α-cristobalite SiO<sub>2</sub>(101) with a single-silanol density of 4.9 nm⁻², band of the Si-O stretch of OH bonded to Si (one mode per cell) at the reacting site before the step O-HfCl(OH)2* + H2O → O-Hf(OH)3* + HCl (earlier: HfCl4 binds at O-H and loses Cl as HCl, then H2O replaces the grafted group's Cl with OH, releasing HCl (twice)), 1.6 nm² cell | r²SCAN+rVV10 (remark: such values missed their lab check in r2SCAN+rVV10) | harmonic frequency: 958 1/cm | harmonic wavenumber with deuterium substituted for hydrogen: 958 1/cm